orthorhombic Ge3N8Zr3 (space group Imm2), neutral N vacancy (next to 3 Ge and 1 Zr), vs. pure elements, 28 atoms/cell by PBEsol -> formation energy 1.52 eV
orthorhombic Al11Ca8GaPt16Si4 (space group Imm2) by r2SCAN -> lattice constant a 8.325 Å, lattice constant b 8.334 Å, lattice constant c 20.96 Å